Computed values

Within PET-OMat-S (machine-learned potential), SrMg$_2$Cu$_2$ (space group I4/mmm, tetragonal) is found to have a shear modulus (Hill average) of 17.83 GPa, a Young's modulus (Hill average) of 46.69 GPa, an elastic constant C11 of 55.67 GPa, an elastic constant C12 of 31.93 GPa, an elastic constant C13 of 32.69 GPa and an elastic constant C33 of 61.13 GPa.
Within DD-r2SCANH, β-SrGeP$_2$O$_8$ (+2.4% equibiaxial strain in (001)) is found to have an onset of strong absorption (10 per μm) of 9.226 eV, a reflectance at 589 nm of 4.808 %, a refractive index at 589 nm of 1.562, an extinction coefficient at 589 nm of 0.000, a refractive index at 193 nm of 1.650 and an extinction coefficient at 193 nm of 0.000.